Computed values

crystal	space group	system	theory	remark	result
4H-SiC	P63mc	Zr on C's site, 4H polytype, quasi-cubic (k) C site, charge +2, Zr relaxed off the site, no free-carrier scattering, 1e20 defects/cm³	r²SCAN + T-matrix and Boltzmann transport	this method missed its lab check on dopants that give free carriers; the defect's scattering is probably a little low	lattice thermal conductivity perpendicular to the c axis at 300 K 113 W/m·K; lattice contribution to the thermal conductivity in the c direction at 300 K 109 W/m·K
tetragonal WSi₂	I4/mmm	phosphorus interstitial	RPBE + defect scattering theory	not checked against measurements; only the initial slope, as a whole at.% may add far less; may not be converged with the cell's size; a host atom left its site as it relaxed	Tr(Δρ0)/(3c) (c → 0) 74.3 μΩ cm per at.%
gaseous RuF2(OH)	-	name: difluoro(hydroxo)ruthenium	CCSD(T)//ωB97X-D3(BJ)	not checked against measurements; a ground state's spin is unsure	adiabatic electron affinity (AEA) 2.52 eV
(100)-(2×1) Si₀.₅Ge₀.₅ with one H on each dimer atom	-	etch step (*Ge)2(*SiH)GeH + CH3(g) → (*Ge)2(*SiH)Ge• + CH4(g) (CH3• taking H), 1.22 nm² cell	HSE06-D3(BJ)//r²SCAN+rVV10 with a ωB97M-V cluster correction	not checked against measurements; one random arrangement of the alloy	pre-reaction adsorption energy, negative for a bound state -0.10 eV; E_rxn, isolated reactants to isolated products -1.61 eV; ΔE from separated reactants to adsorbed products, prior to desorption -1.77 eV; energy to desorb the gaseous product 0.16 eV
incoming H atom adsorbed on Mo(321) with 10.8 H per nm² already on the surface	-	1.11 nm² cell	r²SCAN+rVV10//rev-vdW-DF2	the same calculation in rev-vdW-DF2 missed its lab check on clean surfaces	E_form (ref. H₂(g)) -0.48 eV; shift in adsorption energy vs. the clean surface (positive if weaker) 0.41 eV
gas-phase electron-impact dissociative ionization e + RhH(CO)₃ → RhH(CO)₂⁺ + CO + 2e	-	-	PBE0-D3(BJ)//ωB97X-D3(BJ)	not checked against measurements	thermochemical reaction threshold ΔE(0 K) 9.65 eV
polar orthorhombic (Pca21) HfO2 with Ba on 3.12% of the cation sites and compensating vacancies on 1.56% of the O sites	-	(001) film at -1% biaxial strain, one quasi-random Hf31BaO63 cell, uniform polarization reversal with the polar and spacer layers swapping roles	HSE06 on r²SCAN+rVV10 geometries	not checked against measurements	ferroelectric switching energy barrier 86.6 meV per formula unit
adsorbed Ti(CH₃CH(CH₂)CH₃)(CH₃)Cl₂ on the aluminum-terminated (110) surface of Al₃Ti	-	-	rev-vdW-DF2	this method missed its lab check	formation energy relative to Ti(s), CH₄(g), HCl(g) and H₂(g) -1.32 eV
gas-phase ion-pair formation e⁻ + Co(CO)2(NO)(CNMe) → Co(CO)(NO)(CNMe)⁻ + CO⁺ + e⁻	-	CNMe: methyl isocyanide	PBE0-D3(BJ)//ωB97X-D3(BJ)	not checked against measurements; the double hybrid and the other functionals disagree	thermochemical reaction threshold ΔE(0 K) 14.21 eV
α-GaN	-	copper replacing gallium, charge +1, spin 3/2, about C3v symmetry, nucleus: Ga with 4 N at 1.94 to 1.96 Å, 5.2 Å from the atom with the most spin	HSE06 hybrid DFT	the isotropic part lacks core polarization	smallest-magnitude principal value of the ⁶⁹Ga hyperfine tensor -2.81 MHz; intermediate-magnitude principal value of the ⁶⁹Ga hyperfine tensor -2.81 MHz; largest-magnitude principal value of the ⁶⁹Ga hyperfine tensor -3.03 MHz
beta-Si₃N₄	-	arsenic replacing silicon, charge -2, spin 1/2, about C1 symmetry, nucleus: N with 2 Si at 1.64 Å, 2.46 Å from the atom with the most spin	r²SCAN on HSE06 geometries	this charge is never the stable one	quadrupolar coupling constant CQ for nitrogen-14 -1.47 MHz; local spin population from Voronoi analysis 0.135 electrons
reaction CH₃C(C)CH* + O* → CH₃C(C)C* + OH* on the Ru(0001) surface	-	-	RPBE//rev-vdW-DF2	-	ETS − EIS, with the reactants adsorbed separately as the initial state 1.76 eV
fluorine-passivated β-Ga₂O₃(010) with 11.6 fluorine atoms per nm²	-	reaction Ga(py)* + pyridine(g) → Ga(py)2* (py = pyridine) at a top Ga atom (originally bonded to 3 F and 2 O), 1.37 nm² cell	ωB97M-V//r²SCAN+rVV10	not checked against measurements; a state may be metastable; crowded by its periodic images; the surface is metastable, as it has a lower form	ligand-uptake reaction energy -0.09 eV
amorphous Al₂O₃ surface bearing 7.2 OH groups per nm²	-	reaction [C5H7O2]* + WCl5 → Cl* + [C5H7O2]WCl4 at a full inhibitor layer of acetylacetone (enol) (bound by Hacac + OH* → C5H7O2* + H2O; 3.6 per nm²), 1.11 nm² cell	HSE06-D3(BJ)//r²SCAN+rVV10	not checked against measurements; one patch of a glass that a learned potential made; the slab has a lower form	ΔE, separated reactants → separated products -0.37 eV
Si	Fd-3m	Sn on Si's site at the Lomer edge dislocation, Burgers vector 1/2⟨110⟩, line along ⟨110⟩, glide plane (001), core structure: 5/7 ring, one defect per 15.4 Å of line	r2SCAN meta-GGA	the crystal between the cell's cores is strongly sheared	distance between tin and its closest atom in the bulk, charge 0 2.53 Å; Löwdin charge of Sn in the bulk, charge state 0 0.17 e; defect-induced volume change upon relaxation in the bulk, charge 0 11.8 Å^3
low-density amorphous InGaZnO₄ (5.24 g/cm³)	-	O atom (of those within 4 Å) whose 1s level changes most at an O vacancy (charge +2)	HSE06 on r²SCAN geometries	such values missed their lab check; a learned potential made the glass; some sites aren't minima in HSE06; most sites include a lasting rearrangement of the glass	unsigned ¹⁷O QCC (C_Q), avg. of the 3 O(2 In, 1 Zn) sites 4.34 MHz; unsigned ¹⁷O QCC (C_Q), avg. of the 3 O(2 In, 2 Zn) sites 2.81 MHz; size of the quadrupole coupling C_Q of ¹⁷O (mean over the 5 sites where it's bonded to 1 In, 1 Ga and 1 Zn) 6.10 MHz